Calculated properties

| compound | space group | case | method | result |
|---|---|---|---|---|
| hexagonal ordered Hf0.5Zr0.5 | No. 187 | - | PBEsol | a-axis length 3.171 angstrom; unit-cell edge length c 5.069 angstrom; density ρ 10.15 g/cm^3; average nearest-neighbor distance 3.127 angstrom; minimum first-shell coordination distance d_min of Hf 3.127 angstrom; longest center-to-vertex distance in the Hf coordination polyhedron 3.171 angstrom |
| tetragonal BiGaGeS4 | No. 119 | pressurized to 0.5 GPa | PBE | a-axis length 5.457 angstrom; unit-cell edge length c 10.45 angstrom; density ρ 5.119 g/cm^3; average nearest-neighbor distance 2.578 angstrom; minimum first-shell coordination distance d_min of S 2.374 angstrom; longest center-to-vertex distance in the S coordination polyhedron 2.733 angstrom |
| monoclinic ordered Co2Si0.75Ge0.25 | No. 6 | spin-restricted | PBEsol | a-axis length 4.841 angstrom; lattice parameter b 3.685 angstrom; unit-cell edge length c 7.028 angstrom; density ρ 8.322 g/cm^3; average nearest-neighbor distance 2.294 angstrom |
| SSeSn | - | sheet, uniaxially strained in-plane by +1.5%, normal to a shortest lattice vector | PBE | a-axis length 3.775 angstrom; lattice parameter b 13.28 angstrom; average nearest-neighbor distance 2.652 angstrom; thickness t measured between outermost atomic centres 3.279 angstrom; minimum first-shell coordination distance d_min of S 2.604 angstrom; longest center-to-vertex distance in the S coordination polyhedron 2.639 angstrom |